Calculated properties

SrCa$_2$P$_2$ (strontium calcium phosphide) (space group P-3m1, No. 164) | SevenNet-l3i5 (machine-learned potential) | average volume per atom: 29 A^3/atom